Within PET-OMat-S (machine-learned potential), Zr6Mo in R-3 is found to have a lowest optical-branch frequency at the BZ center (negative for an imaginary mode) of 67.71 cm-1.
CoAgCu3 in R3m was studied in MACE-MPA-0 (machine-learned potential), where its lowest optical-branch frequency at the BZ center (negative for an imaginary mode) equals 52.15 cm-1.